DFT results

* SrO3 (Aea2), +4.5% shear strain between [100] and [010]: r²SCAN+D4 (remark: without LO-TO splitting) highest phonon wavenumber at q = 0 (without LO–TO splitting) 920 cm^-1
* orthorhombic Pt₂Nb₃Ta₅ (Amm2): PET-MAD-S 1.6 (machine-learned potential) VRH shear modulus G 55.50 GPa, VRH-averaged elastic modulus E 149.4 GPa, highest Gamma-point phonon wavenumber of the calculated cell 206.3 cm^-1, energy of mixing ΔE_mix (reference states: Ta₄Pt and Nb₄Pt, both in space group Fmmm) -4.969 meV/atom, Poisson's ratio (Voigt–Reuss–Hill average) 0.346, longitudinal acoustic velocity (polycrystalline average) 3.960 km s⁻¹
* tetragonal GaTiZr₄ (P4/mmm): DFT (r2SCAN) (remark: without LO-TO splitting) highest phonon wavenumber at q = 0 (without LO–TO splitting) 217 cm^-1
* cubic Bi₂Na (Fd3̄m): DFT (PBEsol) (remark: doubtful) ΔHf -0.14 eV per atom